First-principles data

(10-10)-oriented Sc3O surface (space group R-3c, #167), slab thickness = 6.4 Å / SG4 (remark: doubtful: it includes the strain energy of another functional's geometry) / surface energy 1.35 J/m2
In6AlSb7 (space group Imm2, #44), neutral Sb-site vacancy (site 1 of 4), 28-atom supercell, elemental reference states / LDA (remark: doubtful: it includes the strain energy of another functional's geometry) / formation energy 2.64 eV
TiSi (space group Cmcm, #63), neutral O at an interstitial site, Ti-rich case, periodic cell with 24 atoms / HSE06 (remark: doubtful: it includes the strain energy of another functional's geometry) / formation energy -1.19 eV
BaZnSe2 (space group Pnma), (001) surface, 15.2 Å film / PET-MAD-S 1.6 (machine-learned potential) / surface energy 0.60 J/m2
La3Ni4Ga2 (space group C2/m), (010) surface, 4.2 Å film / HSE06 / density of states within about 0.2 eV of the Fermi level 0.544 states/eV per atom
Ir3Sn4 (space group R-3m, #166) / HSE06 / calculated band gap 0.00 eV
face-centered cubic Al, Ta on a lattice site, 1.85% Ta substitution / r²SCAN (remark: doubtful: the k-mesh, or the interpolation on it, may be too coarse) / density of states within about 0.4 eV of the Fermi level 0.347 states/eV per atom
MnPt3O8, two-dimensional crystal / r²SCAN / electron affinity 5.81 eV
V4N3 (space group I4/mmm, #139) / PBEsol / volume 9.2 Å³/atom
LaSbP2 (space group Cm, #8), Ca substituting for La, 1 out of 9 / PET-OMat-S+D3(BJ) (machine-learned potential) / substitution energy 1.25 eV
LaFAt2 (space group R3m, #160), two-dimensional crystal, 1L / HSE06+D3 / cleavage energy 0.16 J/m2
TaSn3S8 (space group P-3m1), neutral S vacancy (site 1 of 4), 36-atom cell, from the pure elements / rVV10 / formation energy 2.63 eV
(111)-oriented La6CSb2 surface (space group Fm-3m, #225), slab thickness = 17.3 Å / r²SCAN / density of states within about 0.2 eV of the Fermi level 1.207 states/eV per atom
GeSi3C3Sn (space group P3m1, #156) / PET-OMAD-S (machine-learned potential) / elastic constant C44 77.13 GPa / Poisson's ratio (Hill average) 0.261 / Vickers hardness (empirical estimate) 11.88 GPa
AlGa3Bi4S8 (space group P-1) / PBEsol (remark: doubtful) / density of states within about 0.4 eV of the Fermi level 0.124 states/eV per atom
(010)-oriented PbSnS2 surface (space group Pmmn, #59), slab thickness = 11.7 Å / HSE06 (remark: doubtful: it includes the strain energy of another functional's geometry) / surface energy 0.01 J/m2